First-principles data

DFT-PBEsol run on CoIr₂ in P3̄m1, +2% isotropic strain within the (0001) plane finished: unit cell dimension a = 2.716 Å, c lattice constant = 6.291 Å, density = 18.32 g/cm3, ⟨dNN⟩ = 2.564 Å, shortest Co–X distance (X in the first shell) = 2.564 Å, distance from cobalt to the furthest atom in its first coordination sphere = 2.716 Å
DFT-PBE run on EuPd2Ge2 in P4/nmm finished: unit cell dimension a = 4.364 Å, c lattice constant = 10.28 Å, density = 8.651 g/cm3, ⟨dNN⟩ = 2.683 Å, shortest Pd–X distance (X in the first shell) = 2.499 Å, distance from palladium to the furthest atom in its first coordination sphere = 2.556 Å
DFT-PBEsol run on RuCo₂Si₆ in P3̄m1, uniaxial strain ∥ [0001]: +3% finished: unit cell dimension a = 3.728 Å, c lattice constant = 9.944 Å, density = 5.374 g/cm3, ⟨dNN⟩ = 2.300 Å, shortest Ru–X distance (X in the first shell) = 2.433 Å, distance from ruthenium to the furthest atom in its first coordination sphere = 2.565 Å
DFT-PBEsol run on Sc₄CdPb in P6̄m2, uniaxial strain ∥ [11̄00]: +1% finished: unit cell dimension a = 5.041 Å, c lattice constant = 6.183 Å, density = 6.144 g/cm3, ⟨dNN⟩ = 2.953 Å, shortest Pb–X distance (X in the first shell) = 2.894 Å, distance from lead to the furthest atom in its first coordination sphere = 3.323 Å
DFT-PBEsol run on LuYAl₂O₆ in P4/mmm, under 6 GPa finished: unit cell dimension a = 3.642 Å, c lattice constant = 7.284 Å, density = 7.111 g/cm3, ⟨dNN⟩ = 1.970 Å, shortest O–X distance (X in the first shell) = 1.815 Å, distance from oxygen to the furthest atom in its first coordination sphere = 1.827 Å
PBE+U run on Rb2Fe2O3F2 in C2/m finished: unit cell dimension a = 11.97 Å, lattice parameter b = 8.801 Å, c lattice constant = 6.649 Å, conventional unit-cell parameter β = 91.80 degrees
DFT-PBE run on Ta3Nb3Si4 in Amm2 finished: unit cell dimension a = 3.520 Å, lattice parameter b = 9.530 Å, c lattice constant = 9.515 Å, density = 9.716 g/cm3, ⟨dNN⟩ = 2.549 Å, shortest Ta–X distance (X in the first shell) = 2.604 Å
PBE+D3(BJ) run on TiMoSSe3 in P3m1, -3% biaxial strain in the (0001) plane finished: unit cell dimension a = 3.219 Å, c lattice constant = 25.14 Å, density = 6.075 g/cm3, ⟨dNN⟩ = 2.476 Å, shortest Se–X distance (X in the first shell) = 2.514 Å, distance from selenium to the furthest atom in its first coordination sphere = 2.539 Å